Calculated properties

Calculations on the reaction O-[C3H9Si]* + Ta(NtBu)(NMe2)3 → O-Ta(NtBu)(NMe2)2* + [C3H9Si]NMe2 (Ta(NtBu)(NMe2)3 = (tert-butylimido)tris(dimethylamido)tantalum) at a full inhibitor layer of (dimethylamino)trimethylsilane (bound by SiMe3(NMe2) + H* → SiC3H9* + C2H7N; 0.7 per nm²) on methyl-terminated amorphous SiO2 with residual OH (2.8 Si-CH3 and 1.4 OH per nm²), a model of SiOCH (1.45 nm² cell, gas at 10 Pa) with transition-state theory on ωB97M-V//r2SCAN+rVV10 (remark: not checked against measurements; from a constrained structure, not a true saddle; one patch of a glass that a learned potential made; the slab may have a lower form; with estimated vibrations) yield a lg(r_net / s⁻¹) per site, competing pathways excluded, T = 150 °C of -11.2, a lg(r_net / s⁻¹) per site, competing pathways excluded, T = 250 °C of -9.7 and a lg(r_net / s⁻¹) per site, competing pathways excluded, T = 350 °C of -8.6.